Simulation summary

1. Ba2CaCu2O6 (I4/mmm): r2SCAN meta-GGA density 5.87 g/cm^3, decomposition energy (negative if stable) 75 meV atom⁻¹, atomisation energy per atom 4.77 eV atom⁻¹, DOS at the Fermi level 0.17 per eV per atom
2. Cl3NaSn (Pnma): r2SCAN+rVV10 density 3.23 g/cm^3, decomposition energy (negative if stable) 4 meV atom⁻¹, atomisation energy per atom 3.30 eV atom⁻¹
3. O3-CoNaO2 (R-3m): r2SCAN+U density 5.09 g/cm^3, decomposition energy (negative if stable) -78 meV atom⁻¹
4. Al2ClLa2 (R-3m): r2SCAN+rVV10 density 4.72 g/cm^3, decomposition energy (negative if stable) -12 meV atom⁻¹, atomisation energy per atom 4.61 eV atom⁻¹, DOS at the Fermi level 0.39 per eV per atom
5. BFe3P2Ti3 (P-62m): r2SCAN meta-GGA density 6.01 g/cm^3, decomposition energy (negative if stable) 0 meV atom⁻¹, atomisation energy per atom 5.44 eV atom⁻¹, DOS at the Fermi level 0.45 per eV per atom
6. AsBi2S2 (C2/m): optB86b-vdW density 7.21 g/cm^3, decomposition energy (negative if stable) 25 meV atom⁻¹
7. MgIrB (P6222): r2SCAN meta-GGA density 9.73 g/cm^3, decomposition energy (negative if stable) 141 meV atom⁻¹, atomisation energy per atom 5.37 eV atom⁻¹, DOS at the Fermi level 0.16 per eV per atom
8. BaSn3 (P63/mmc): r2SCAN meta-GGA density 6.34 g/cm^3, decomposition energy (negative if stable) 29 meV atom⁻¹, atomisation energy per atom 3.45 eV atom⁻¹, DOS at the Fermi level 0.40 per eV per atom
9. NaLiTeO4 (P2/m): r2SCAN meta-GGA density 4.16 g/cm^3, decomposition energy (negative if stable) 50 meV atom⁻¹, atomisation energy per atom 3.90 eV atom⁻¹
10. SrIF (P4/nmm): rev-vdW-DF2 density 4.87 g/cm^3, decomposition energy (negative if stable) -52 meV atom⁻¹
11. Na2S (P63mc): r2SCAN+rVV10 density 1.94 g/cm^3, atomisation energy per atom 3.01 eV atom⁻¹; vs observed: Na2S (Fm-3m): density = 1.86 g/cm³ (298 K); Na2S (antifluorite, Fm-3m): cohesive energy = 207.4 kcal/mol
12. SrAu3Be (P4mm): DFT (PBE) density 11.19 g/cm^3, decomposition energy (negative if stable) -21 meV atom⁻¹, atomisation energy per atom 3.42 eV atom⁻¹, DOS at the Fermi level 0.32 per eV per atom
13. TlIrO3 (R-3): vdW-DF3-opt2 density 9.29 g/cm^3, decomposition energy (negative if stable) 105 meV atom⁻¹, DOS at the Fermi level 0.52 per eV per atom
14. CuSi2V2 (Immm): r2SCAN meta-GGA density 5.67 g/cm^3, decomposition energy (negative if stable) 106 meV atom⁻¹, atomisation energy per atom 4.86 eV atom⁻¹, DOS at the Fermi level 0.49 per eV per atom
15. NiP3Si4 (Pmmn), ISPIN = 1: r2SCAN meta-GGA density 3.06 g/cm^3, atomisation energy per atom 4.39 eV atom⁻¹, DOS at the Fermi level 0.242 per eV per atom
16. triclinic IrTe2 (P-1): r2SCAN+rVV10 density 10.17 g/cm^3, decomposition energy (negative if stable) 32 meV atom⁻¹, atomisation energy per atom 4.51 eV atom⁻¹, DOS at the Fermi level 0.29 per eV per atom; vs observed: IrTe2 (P-3m1): density = 10.3 g/cm³ (X-ray density)
17. rhombohedral LaAlO3 (R-3c): r2SCAN+rVV10 density 6.57 g/cm^3, decomposition energy (negative if stable) -104 meV atom⁻¹, atomisation energy per atom 7.00 eV atom⁻¹; vs observed: density = 6.51 g/cm³ (rhombohedral perovskite)
18. BO3Sb (Cc): r2SCAN meta-GGA density 3.94 g/cm^3, decomposition energy (negative if stable) 50 meV atom⁻¹, atomisation energy per atom 5.39 eV atom⁻¹
19. H3Li2Pd (I4/mmm): r2SCAN meta-GGA density 4.19 g/cm^3, decomposition energy (negative if stable) 73 meV atom⁻¹, atomisation energy per atom 2.72 eV atom⁻¹, DOS at the Fermi level 0.14 per eV per atom
20. SrCuBi (P63/mmc): r2SCAN meta-GGA density 7.20 g/cm^3, decomposition energy (negative if stable) 36 meV atom⁻¹, atomisation energy per atom 3.30 eV atom⁻¹, DOS at the Fermi level 0.01 per eV per atom
21. CuPt-ordered GaAs0.5P0.5: r2SCAN meta-GGA density 4.74 g/cm^3, decomposition energy (negative if stable) 10 meV atom⁻¹, atomisation energy per atom 3.46 eV atom⁻¹
22. CaO2Se (P3): optB86b-vdW density 3.50 g/cm^3, decomposition energy (negative if stable) 213 meV atom⁻¹
23. Ca2Ir2Ge (Immm): r2SCAN meta-GGA density 8.75 g/cm^3, decomposition energy (negative if stable) 73 meV atom⁻¹, atomisation energy per atom 5.10 eV atom⁻¹, DOS at the Fermi level 0.53 per eV per atom
24. AgNaPd (Imma): r2SCAN meta-GGA density 6.85 g/cm^3, decomposition energy (negative if stable) -11 meV atom⁻¹, atomisation energy per atom 2.84 eV atom⁻¹, DOS at the Fermi level 0.28 per eV per atom
25. CdHg2Mg3 (Pmma): r2SCAN meta-GGA density 7.85 g/cm^3, atomisation energy per atom 1.37 eV atom⁻¹, DOS at the Fermi level 0.314 per eV per atom
26. Au3PdSc (Cm): r2SCAN meta-GGA density 14.31 g/cm^3, decomposition energy (negative if stable) 8 meV atom⁻¹, atomisation energy per atom 4.31 eV atom⁻¹, DOS at the Fermi level 0.42 per eV per atom
27. C15 LuRh2 (Fd-3m): r2SCAN+rVV10 density 12.55 g/cm^3, decomposition energy (negative if stable) -58 meV atom⁻¹, atomisation energy per atom 6.20 eV atom⁻¹, DOS at the Fermi level 0.51 per eV per atom
28. Cd5InLa3 (P-62m): DFT (PBEsol) density 7.86 g/cm^3, DOS at the Fermi level 0.72 per eV per atom
29. Ba3BrNaS3 (R3m): r2SCAN meta-GGA density 3.91 g/cm^3, decomposition energy (negative if stable) 70 meV atom⁻¹, atomisation energy per atom 4.37 eV atom⁻¹
30. Li2O4U (R-3m): r2SCAN+U density 6.60 g/cm^3, decomposition energy (negative if stable) 165 meV atom⁻¹
31. ZrTi2Mo2 (I4/mmm): DFT-LDA density 7.73 g/cm^3, DOS at the Fermi level 1.45 per eV per atom
32. H2IrMg2 (I4/mmm): r2SCAN meta-GGA density 6.32 g/cm^3, atomisation energy per atom 3.38 eV atom⁻¹, DOS at the Fermi level 0.19 per eV per atom